DFT results

With r2SCAN+rVV10 with HSE06 band edges, we obtain for Pt(110) (Fm-3m) on Sb2S3(100) (Pnma) (remark: this method failed a lab check: a barrier's change between two metals on one substrate) an electron injection barrier of 1.07 eV and a hole injection barrier of 0.719 eV. In experiments on Pt on Sb2S3, the Schottky barrier for electrons is 0.59 eV (n-type, chemically deposited polycrystalline film, measured at 1 MHz).
Calculations on a film of ZrO2(110) (Fm-3m) on CaWO4(001) (I41/a) with r2SCAN+rVV10 yield a separation work of 0.744 J/m², a shortest nearest-neighbour distance across the interface of 2.27 angstrom and a dipole-induced potential shift at the interface of -0.0773 eV.
Calculations on the InxGa1−xAs (x = 0.375)/Al0.0625Ga0.9375As0.75Sb0.25 heterojunction on GaAs(001) with HSE06+SOC yield a band offset CBM(Al0.0625Ga0.9375As0.75Sb0.25) − CBM(In0.375Ga0.625As) of 0.403 eV, a band offset VBM(In0.375Ga0.625As) − VBM(Al0.0625Ga0.9375As0.75Sb0.25) of -0.200 eV, a calculated bandgap of In0.375Ga0.625As of 0.823 eV and a calculated bandgap of Al0.0625Ga0.9375As0.75Sb0.25 of 1.03 eV.
With r2SCAN+rVV10 with HSE06 band edges, we obtain for the AlP(110) (F-43m)/Ba2NF(10-14) (R-3m) interface a band offset VBM(AlP) − VBM(Ba2NF) of -1.03 eV and a band offset CBM(AlP) − CBM(Ba2NF) of -0.607 eV.
Calculations on the LiCl(100) (Fm-3m)/Cu2O(110) (Pn-3m) interface with r2SCAN+rVV10 with HSE06 band edges yield a band offset VBM(LiCl) − VBM(Cu2O) of -3.03 eV and a band offset CBM(LiCl) − CBM(Cu2O) of 2.91 eV.
Calculations on Immm V3B4(112) on P-62m CaAgAs(0001), fit 2 with r2SCAN+rVV10 (remark: this method failed a lab check: work of separation) yield a separation work of 1.35 J/m².
Calculations on a film of PdCoO2(01-12) (R-3m) on CdTe(100) (F-43m) with r2SCAN+rVV10 yield a shortest nearest-neighbour distance across the interface of 2.24 angstrom and a dipole-induced potential shift at the interface of -0.359 eV.
With r2SCAN+rVV10, we obtain for Fm-3m Au(111) on P4/mmm TaRu(111), fit 2 a separation work of 3.59 J/m², a shortest nearest-neighbour distance across the interface of 2.61 angstrom and a work function difference (Au minus TaRu) of 0.665 eV.
With r2SCAN+rVV10, we obtain for Tl(0001) on SrMoO4(001) (scheelite structure) an interfacial spacing d of 2.80 angstrom.
With r2SCAN+rVV10, we obtain for a film of CuAl2(211) (I4/mcm) on YB6(111) (Pm-3m), coincidence cell 2 a separation work of 1.80 J/m², a shortest nearest-neighbour distance across the interface of 2.16 angstrom and a work function difference (CuAl2 minus YB6) of 0.0207 eV.
Calculations on R-3m RbHoSe2(0001) on P42/nmc HfO2(101) with r2SCAN+rVV10 yield a separation work of 0.198 J/m², a shortest nearest-neighbour distance across the interface of 3.02 angstrom and a dipole-induced potential shift at the interface of -0.864 eV.
Calculations on P-4m2 Ga2AsP(001) [zincblende (100)] on Fm-3m CaO(100) with r2SCAN+rVV10 with HSE06 band edges yield a band offset VBM(Ga2AsP) − VBM(CaO) of 2.96 eV and a band offset CBM(Ga2AsP) − CBM(CaO) of -0.590 eV.
With r2SCAN+rVV10, we obtain for a film of SrS(100) (Fm-3m) on MgO(100) (Fm-3m) a separation work of 0.404 J/m², a shortest nearest-neighbour distance across the interface of 2.92 angstrom and a dipole-induced potential shift at the interface of -0.385 eV.
Calculations on a film of Ti6O(10-10) (P-31c) on LaAlO3(110) (Pm-3m) with r2SCAN+rVV10 yield a shortest nearest-neighbour distance across the interface of 1.99 angstrom and a dipole-induced potential shift at the interface of 0.487 eV.
Calculations on the CdTe(100) (F-43m)/GeTe(100) (Fm-3m) interface with r2SCAN+rVV10 with HSE06 band edges yield a band offset VBM(CdTe) − VBM(GeTe) of -0.667 eV and a band offset CBM(CdTe) − CBM(GeTe) of 0.342 eV.
Calculations on ML SnS supported on Au(110) with r2SCAN+rVV10 with HSE06 band edges (remark: this method failed a lab check: a barrier's change between two contacts, against spectra) yield an electron injection barrier of 0.936 eV and a hole injection barrier of 1.20 eV.
Calculations on the BaNiO3(11-20) (P63/mmc)/RbCl(100) (Fm-3m) interface with r2SCAN+rVV10 with HSE06 band edges yield a band offset VBM(BaNiO3) − VBM(RbCl) of 0.486 eV and a band offset CBM(BaNiO3) − CBM(RbCl) of -2.61 eV.
With r2SCAN+rVV10, we obtain for Pt(111) on Li2O(111) (antifluorite structure) an interfacial spacing d of 2.44 angstrom.
With r2SCAN+rVV10, we obtain for Cu(001)/Ta-ended ε-Fe2N-type Ta2N(10−11) an ideal work of separation (W_sep) of 4.11 J/m², a work of adhesion (capped at twice the metal surface energy) of 4.04 J/m², an equilibrium wetting angle θ_eq of 0 deg and an interfacial spacing d of 1.12 angstrom.
With r2SCAN+rVV10, we obtain for a film of ScRh3(110) (Pm-3m) on KF(100) (Fm-3m), coincidence cell 2 (remark: this method failed a lab check: work of separation) a separation work of 0.812 J/m².
Calculations on the SrCN2(11-20) (R-3m)/CuGaSe2(101) (I-42d) interface, coincidence cell 2 with r2SCAN+rVV10 with HSE06 band edges yield a band offset VBM(SrCN2) − VBM(CuGaSe2) of -1.51 eV and a band offset CBM(SrCN2) − CBM(CuGaSe2) of 1.53 eV.
Calculations on a film of Ag3Sn(001) (Pmmn) on W2C(101) (Pbcn) with r2SCAN+rVV10 yield a separation work of 2.76 J/m², a shortest nearest-neighbour distance across the interface of 2.31 angstrom and a work function difference (Ag3Sn minus W2C) of 0.104 eV.
Calculations on P4/mmm MnPd(001) on Pnma SrRuO3(010) with r2SCAN+rVV10 yield a separation work of 4.04 J/m², a shortest nearest-neighbour distance across the interface of 1.85 angstrom and a work function difference (MnPd minus SrRuO3) of -0.259 eV.
Calculations on Y2Ni3Si5 (Ibam) with r2SCAN yield a total magnetic moment per atom of 0.00 μB per atom.
Calculations on a film of ZrTe5(021) (Cmcm) on BAsO4(100) (I-4) with r2SCAN+rVV10 (remark: this method failed a lab check: work of separation) yield a separation work of 0.219 J/m².
With r2SCAN+rVV10 with HSE06 band edges, we obtain for the Sr3GeO(100) (Pnma)/MgTe2(110) (Pa-3) interface, coincidence cell 2 a band offset VBM(Sr3GeO) − VBM(MgTe2) of 1.69 eV and a band offset CBM(Sr3GeO) − CBM(MgTe2) of 0.610 eV.
With r2SCAN+rVV10, we obtain for P63/mmc Mg(0001) on Pnma LaYO3(100) a shortest nearest-neighbour distance across the interface of 2.01 angstrom and a dipole-induced potential shift at the interface of 1.81 eV.
With r2SCAN+rVV10, we obtain for a film of VTc(110) (Pm-3m) on ErMg(110) (Pm-3m) a separation work of 3.32 J/m², a shortest nearest-neighbour distance across the interface of 2.69 angstrom and a work function difference (VTc minus ErMg) of 0.870 eV.
With r2SCAN+rVV10 with HSE06 band edges, we obtain for Fm-3m GeTe(110) on Pm-3m Ca3BiN(110) a band offset VBM(GeTe) − VBM(Ca3BiN) of -0.181 eV and a band offset CBM(GeTe) − CBM(Ca3BiN) of -0.608 eV.
Calculations on Pbam PbZrO3(100) on P63/mmc MoS2(0001) with r2SCAN+rVV10 with HSE06 band edges yield a band offset VBM(PbZrO3) − VBM(MoS2) of 0.138 eV and a band offset CBM(PbZrO3) − CBM(MoS2) of 2.23 eV.
Calculations on a film of ScPtSb(110) (F-43m) on CuGaSe2(110) (I-42d) with r2SCAN+rVV10 yield a separation work of 1.11 J/m², a shortest nearest-neighbour distance across the interface of 2.39 angstrom and a dipole-induced potential shift at the interface of -0.766 eV.
Calculations on a film of BiVO4(010) (Pbcn) on Ta3N5(110) (Cmcm) with r2SCAN+rVV10 yield a separation work of 1.09 J/m², a shortest nearest-neighbour distance across the interface of 1.96 angstrom and a dipole-induced potential shift at the interface of 0.238 eV.